DFT results

HSE06 on r2SCAN geometries gives an O atom (bonded to 2 Ga and 1 Zn; 3.11 Å from the defect) at interstitial H (charge -1; as H on metal; nearest metals Zn at 1.7 Å, In at 1.8 Å, In at 2.8 Å, Ga at 3.3 Å and Zn at 3.5 Å) in a-InGaZnO₄ model prepared by cooling at 3 K/ps (remark: such values missed their lab check; a learned potential made the glass; usually not the lowest form at this charge) a NQCC C_Q for ¹⁷O of 5.02 MHz.
r2SCAN meta-GGA predicts that an O atom (bonded to 2 In and 2 Zn at 1.96 to 2.20 Å) in In-Zn-O in the amorphous phase (In:Zn at. ratio 2:1) (quenched sample no. 1, free of defects) (remark: such values missed their lab check; a learned potential made the glass) has a NQCC C_Q for ¹⁷O of -0.80 MHz and an asymmetry parameter η of the electric field gradient tensor of 0.24.
HSE06 on r2SCAN geometries predicts that an O atom (bonded to 2 Ga and 1 Zn; 3.23 Å from the defect) at interstitial H (charge +1; as a hydroxyl; nearest metals In at 2.7 Å, Ga at 2.9 Å, In at 2.9 Å, Ga at 3.2 Å and Ga at 3.3 Å) in a-In–Ga–Zn–O with cation ratio In:Ga:Zn = 1:2:1 (remark: such values missed their lab check; a learned potential made the glass; includes a lasting rearrangement of the glass) has a NQCC C_Q for ¹⁷O of 5.93 MHz.
r2SCAN meta-GGA predicts that an O atom (bonded to 2 In, 1 Ga and 1 Zn; 3.95 Å from the defect) at interstitial H (charge -1; as a hydroxyl; nearest metals Zn at 2.4 Å, Ga at 2.9 Å, In at 2.9 Å, In at 2.9 Å and In at 3.0 Å) in a-In–Ga–Zn–O with cation ratio In:Ga:Zn = 2:1:1 (remark: such values missed their lab check; a learned potential made the glass; it may ionize in a larger cell; metals trap two of the electrons, and in HSE06 such forms are almost never as stable as charge +1; the sign means little, as η is near 1) has a NQCC C_Q for ¹⁷O of 1.99 MHz and an asymmetry parameter η of the electric field gradient tensor of 0.95.
r2SCAN meta-GGA predicts that an O atom (bonded to 1 In, 2 Ga and 1 Zn; 3.31 Å from the defect) at interstitial H (charge -1; as H on metal; nearest metals Ga at 1.7 Å, Zn at 1.7 Å, In at 3.0 Å, Ga at 3.0 Å and In at 3.2 Å) in a-In–Ga–Zn–O with cation ratio In:Ga:Zn = 2:2:1 (remark: such values missed their lab check; a learned potential made the glass; usually not the lowest form at this charge; includes a lasting rearrangement of the glass) has a NQCC C_Q for ¹⁷O of 3.05 MHz and an asymmetry parameter η of the electric field gradient tensor of 0.36.
LAK on r2SCAN geometries predicts that an O atom (bonded to 3 Ga; 2.73 Å from the defect) at an O vacancy holding one H (charge +1; as H on metal; the missing O was bonded to 1 In and 2 Ga; nearest metals Ga at 1.7 Å, Ga at 1.9 Å, In at 2.2 Å, Ga at 3.4 Å and In at 3.4 Å) in amorphous In-Ga-Zn oxide (In:Ga:Zn = 1:4:1) (remark: such values missed their lab check; a learned potential made the glass) has a NQCC C_Q for ¹⁷O of 5.62 MHz.
r2SCAN meta-GGA predicts that an O atom (bonded to 3 Ga; 2.50 Å from the defect) at interstitial H (charge -1; as H on metal; nearest metals Ga at 1.6 Å, Ga at 2.2 Å, Ga at 2.5 Å, Ga at 2.6 Å and Ga at 3.2 Å) in Ga₂O₃ (amorphous) (remark: such values missed their lab check; a learned potential made the glass; usually not the lowest form at this charge; includes a lasting rearrangement of the glass) has a NQCC C_Q for ¹⁷O of 5.89 MHz and an asymmetry parameter η of the electric field gradient tensor of 0.08.
HSE06 on r2SCAN geometries gives an O atom (bonded to 2 In and 1 Zn; 2.62 Å from the defect) at an O vacancy holding two H (charge 0; as two H on metals; the missing O was bonded to 4 In; nearest metals In at 2.1 Å, In at 2.2 Å, In at 2.6 Å, In at 2.6 Å and In at 3.3 Å) in a-In–Ga–Zn–O with cation ratio In:Ga:Zn = 4:2:3 (remark: such values missed their lab check; a learned potential made the glass) a NQCC C_Q for ¹⁷O of 4.77 MHz.
r2SCAN meta-GGA gives an O atom (bonded to 4 In at 2.08 to 2.25 Å) in In₂O₃ (amorphous) (quenched sample no. 4, free of defects) (remark: such values missed their lab check; a learned potential made the glass) a NQCC C_Q for ¹⁷O of -2.35 MHz and an asymmetry parameter η of the electric field gradient tensor of 0.40.
LAK on r2SCAN geometries gives an O atom (bonded to 3 In; to 3 In and 1 Zn without the defect; 2.46 Å from the defect) at an O vacancy holding one H (charge -1; as H on metal; the missing O was bonded to 2 In and 1 Ga; nearest metals Ga at 1.8 Å, In at 2.2 Å, In at 2.4 Å, Ga at 3.4 Å and Zn at 3.5 Å) in a-In–Ga–Zn–O with cation ratio In:Ga:Zn = 3:1:2 (remark: such values missed their lab check; a learned potential made the glass; it may ionize in a larger cell; metals trap two of the electrons, and in HSE06 such forms are almost never as stable as charge +1) a NQCC C_Q for ¹⁷O of 3.51 MHz.
r2SCAN meta-GGA predicts that an O atom (bonded to 1 In, 1 Ga and 2 Zn; 3.32 Å from the defect) at an O vacancy holding two H (charge +2; as one H on metal and a hydroxyl; the missing O was bonded to 1 In and 3 Zn; nearest metals Zn at 1.9 Å, Zn at 2.0 Å, Zn at 2.4 Å, In at 2.6 Å and Ga at 3.1 Å) in a-In–Ga–Zn–O with cation ratio In:Ga:Zn = 1:1:4 (remark: such values missed their lab check; a learned potential made the glass) has a NQCC C_Q for ¹⁷O of -1.80 MHz and an asymmetry parameter η of the electric field gradient tensor of 0.77.
r2SCAN with semicore states predicts that an O atom (bonded to 2 In, 1 Ga and 1 Zn at 1.87 to 2.31 Å) in a-In–Ga–Zn–O with cation ratio In:Ga:Zn = 1:1:2 (quenched sample no. 6, free of defects) (remark: such values missed their lab check; a learned potential made the glass) has a NQCC C_Q for ¹⁷O of 3.31 MHz.
r2SCAN meta-GGA gives an O atom (bonded to 1 In and 3 Zn; 3.28 Å from the defect) at interstitial H (charge -1; as a hydroxyl; nearest metals Zn at 2.4 Å, Ga at 2.5 Å, Ga at 2.6 Å, In at 2.8 Å and Ga at 2.8 Å) in a-In–Ga–Zn–O with cation ratio In:Ga:Zn = 2:1:2 (remark: such values missed their lab check; a learned potential made the glass; the structure isn't a minimum in HSE06; it may ionize in a larger cell; metals trap two of the electrons, and in HSE06 such forms are almost never as stable as charge +1; includes a lasting rearrangement of the glass) a NQCC C_Q for ¹⁷O of -2.29 MHz and an asymmetry parameter η of the electric field gradient tensor of 0.38.
r2SCAN with semicore states gives an O atom (bonded to 3 In at 2.06 to 2.15 Å) in amorphous In-Ga-Zn oxide (In:Ga:Zn = 10:1:1) (defect-free, quenched sample 3) (remark: such values missed their lab check; a learned potential made the glass) a NQCC C_Q for ¹⁷O of 4.44 MHz.
HSE06 on r2SCAN geometries gives an O atom (neighbours In at 2.10 Å (which has 5 O), In at 2.12 Å (5 O), In at 2.12 Å (5 O), In at 2.52 Å (6 O); 2.74 Å from the defect) at an O vacancy (charge +2; the missing O was bonded to 3 In and 1 Zn; nearest metals In at 2.3 Å, In at 2.4 Å, In at 2.4 Å, Zn at 2.7 Å and Ga at 3.6 Å) in a-In–Ga–Zn–O with cation ratio In:Ga:Zn = 4:1:1 (remark: such values missed their lab check; a learned potential made the glass; includes a lasting rearrangement of the glass) a NQCC C_Q for ¹⁷O of 2.96 MHz and an asymmetry parameter η of the electric field gradient tensor of 0.79.